Calculations on the gas-phase reaction SiHCl3 + CH3SH → SiCl3SCH3 + H2 with transition-state theory with Eckart tunneling on r2SCAN-D4//ωB97X-D3(BJ) (remark: the same calculation in ωB97M-V missed its lab check on rates) yield a log10 of the rate constant in cm³ molecule⁻¹ s⁻¹ (100 °C, high-pressure limit) of -35.9, a log10 of the rate constant in cm³ molecule⁻¹ s⁻¹ (200 °C, high-pressure limit) of -31.5, a log10 of the rate constant in cm³ molecule⁻¹ s⁻¹ (300 °C, high-pressure limit) of -28.5 and a log10 of the rate constant in cm³ molecule⁻¹ s⁻¹ (400 °C, high-pressure limit) of -26.4. With transition-state theory with Eckart tunneling on r2SCAN-D4//ωB97X-D3(BJ), we obtain for the bimolecular gas-phase exchange Ru(CH3)2Cl2 + Al(CH3)3 → Ru(CH3)3Cl + Al(CH3)2Cl (remark: not checked against measurements; in ωB97M-V at 300 °C it's limited by collisions, so only an upper bound; needs a change of spin, so may be far slower; overstated, as the saddle lies below the reactants) a log10 of the rate constant in cm³ molecule⁻¹ s⁻¹ (100 °C, triplet path, high-pressure limit) of -9.5, a log10 of the rate constant in cm³ molecule⁻¹ s⁻¹ (200 °C, triplet path, high-pressure limit) of -9.5, a log10 of the rate constant in cm³ molecule⁻¹ s⁻¹ (300 °C, triplet path, high-pressure limit) of -9.5 and a log10 of the rate constant in cm³ molecule⁻¹ s⁻¹ (400 °C, triplet path, high-pressure limit) of -9.7. With transition-state theory with Eckart tunneling on r2SCAN-D4//ωB97X-D3(BJ), we obtain for the formation of Si(CH2)(CH3)3 and HCl from Si(CH3)4 and a free Cl atom via gas-phase abstraction a log10 of the rate constant in cm³ molecule⁻¹ s⁻¹ (100 °C, high-pressure limit) of -9.4, a log10 of the rate constant in cm³ molecule⁻¹ s⁻¹ (200 °C, high-pressure limit) of -9.3, a log10 of the rate constant in cm³ molecule⁻¹ s⁻¹ (300 °C, high-pressure limit) of -9.3 and a log10 of the rate constant in cm³ molecule⁻¹ s⁻¹ (400 °C, high-pressure limit) of -9.2. Calculations on the gas-phase oxidative addition Ir(hfac)(CO) + CH4 → IrH(hfac)(CH3)(CO) (hfac: hexafluoroacetylacetonate) with transition-state theory with Eckart tunneling on PW6B95-D3(BJ)//ωB97X-D3(BJ) (remark: the same calculation in ωB97M-V missed its lab check on rates; in ωB97M-V at 300 °C it's limited by collisions, so only an upper bound; overstated, as the saddle lies below the reactants; may be far slower at low pressure) yield a log10 of the rate constant in cm³ molecule⁻¹ s⁻¹ (100 °C, high-pressure limit) of -9.3, a log10 of the rate constant in cm³ molecule⁻¹ s⁻¹ (200 °C, high-pressure limit) of -9.2, a log10 of the rate constant in cm³ molecule⁻¹ s⁻¹ (300 °C, high-pressure limit) of -9.2 and a log10 of the rate constant in cm³ molecule⁻¹ s⁻¹ (400 °C, high-pressure limit) of -9.1. Calculations on the gas-phase protolysis SiH2I2 + HBr → SiH2BrI + HI with transition-state theory with Eckart tunneling on PBE0-D3(BJ)//ωB97X-D3(BJ) (remark: the same calculation in ωB97M-V missed its lab check on rates) yield a log10 of the rate constant in cm³ molecule⁻¹ s⁻¹ (100 °C, high-pressure limit) of -31.1, a log10 of the rate constant in cm³ molecule⁻¹ s⁻¹ (200 °C, high-pressure limit) of -27.3, a log10 of the rate constant in cm³ molecule⁻¹ s⁻¹ (300 °C, high-pressure limit) of -24.7 and a log10 of the rate constant in cm³ molecule⁻¹ s⁻¹ (400 °C, high-pressure limit) of -22.9. Calculations on the gas-phase protolysis Ta((CH3)3CN)(N(CH3)2)3 + N2H4 → Ta((CH3)3CN)(N(CH3)2)2(NH2NH) + HN(CH3)2 with transition-state theory with Eckart tunneling on r2SCAN-D4//ωB97X-D3(BJ) (remark: the same calculation in ωB97M-V missed its lab check on rates) yield a log10 of the rate constant in cm³ molecule⁻¹ s⁻¹ (100 °C, high-pressure limit) of -15.8, a log10 of the rate constant in cm³ molecule⁻¹ s⁻¹ (200 °C, high-pressure limit) of -15.7, a log10 of the rate constant in cm³ molecule⁻¹ s⁻¹ (300 °C, high-pressure limit) of -15.6 and a log10 of the rate constant in cm³ molecule⁻¹ s⁻¹ (400 °C, high-pressure limit) of -15.4. Calculations on the gas-phase reaction PtF6 + HCOOH → Pt(HCOO)F5 + HF with transition-state theory with Eckart tunneling on PBE0-D3(BJ)//ωB97X-D3(BJ) (remark: the same calculation in ωB97M-V missed its lab check on rates; overstated, as the saddle lies below the reactants; strong spin-orbit coupling is left out) yield a log10 of the rate constant in cm³ molecule⁻¹ s⁻¹ (100 °C, high-pressure limit) of -15.0, a log10 of the rate constant in cm³ molecule⁻¹ s⁻¹ (200 °C, high-pressure limit) of -14.4, a log10 of the rate constant in cm³ molecule⁻¹ s⁻¹ (300 °C, high-pressure limit) of -14.0 and a log10 of the rate constant in cm³ molecule⁻¹ s⁻¹ (400 °C, high-pressure limit) of -13.7. With transition-state theory with Eckart tunneling on ωB97M-V//ωB97X-D3(BJ), we obtain for the gas-phase reaction SnCl2I2 + HI → SnClI3 + HCl (remark: this method missed its lab check on rates) a log10 of the rate constant in cm³ molecule⁻¹ s⁻¹ (100 °C, high-pressure limit) of -25.3, a log10 of the rate constant in cm³ molecule⁻¹ s⁻¹ (200 °C, high-pressure limit) of -22.9, a log10 of the rate constant in cm³ molecule⁻¹ s⁻¹ (300 °C, high-pressure limit) of -21.3 and a log10 of the rate constant in cm³ molecule⁻¹ s⁻¹ (400 °C, high-pressure limit) of -20.1. With transition-state theory with Eckart tunneling on ωB97M-V//ωB97X-D3(BJ), we obtain for the gas-phase abstraction reaction between Zr(N(CH3)2)4 and hydrogen atoms producing Zr(CH3NCH2)(N(CH3)2)3 plus H2 (remark: not checked against measurements) a log10 of the rate constant in cm³ molecule⁻¹ s⁻¹ (100 °C, high-pressure limit) of -11.9, a log10 of the rate constant in cm³ molecule⁻¹ s⁻¹ (200 °C, high-pressure limit) of -11.5, a log10 of the rate constant in cm³ molecule⁻¹ s⁻¹ (300 °C, high-pressure limit) of -11.3 and a log10 of the rate constant in cm³ molecule⁻¹ s⁻¹ (400 °C, high-pressure limit) of -11.0. Calculations on the gas-phase reaction TaBr5 + PH3 → Ta(PH2)Br4 + HBr with transition-state theory with Eckart tunneling on CCSD(T)//ωB97X-D3(BJ) (remark: the same calculation in ωB97M-V missed its lab check on rates; its basis overbinds saddles with such heavy atoms, so the barrier is probably too low) yield a log10 of the rate constant in cm³ molecule⁻¹ s⁻¹ (100 °C, high-pressure limit) of -25.6, a log10 of the rate constant in cm³ molecule⁻¹ s⁻¹ (200 °C, high-pressure limit) of -23.0, a log10 of the rate constant in cm³ molecule⁻¹ s⁻¹ (300 °C, high-pressure limit) of -21.3 and a log10 of the rate constant in cm³ molecule⁻¹ s⁻¹ (400 °C, high-pressure limit) of -20.1. Calculations on the gas-phase reaction Al(CH3)2Cl + CH3SH → Al(CH3S)(CH3)Cl + CH4 with transition-state theory with Eckart tunneling on CCSD(T)//ωB97X-D3(BJ) (remark: the same calculation in ωB97M-V missed its lab check on rates) yield a log10 of the rate constant in cm³ molecule⁻¹ s⁻¹ (100 °C, high-pressure limit) of -18.2, a log10 of the rate constant in cm³ molecule⁻¹ s⁻¹ (200 °C, high-pressure limit) of -17.5, a log10 of the rate constant in cm³ molecule⁻¹ s⁻¹ (300 °C, high-pressure limit) of -17.0 and a log10 of the rate constant in cm³ molecule⁻¹ s⁻¹ (400 °C, high-pressure limit) of -16.5. Calculations on the bimolecular gas-phase exchange ZnCl2 + SiH2I2 → ZnClI + SiH2ClI with transition-state theory with Eckart tunneling on ωB97M-V//ωB97X-D3(BJ) (remark: not checked against measurements) yield a log10 of the rate constant in cm³ molecule⁻¹ s⁻¹ (100 °C, high-pressure limit) of -19.7, a log10 of the rate constant in cm³ molecule⁻¹ s⁻¹ (200 °C, high-pressure limit) of -18.4, a log10 of the rate constant in cm³ molecule⁻¹ s⁻¹ (300 °C, high-pressure limit) of -17.6 and a log10 of the rate constant in cm³ molecule⁻¹ s⁻¹ (400 °C, high-pressure limit) of -17.0.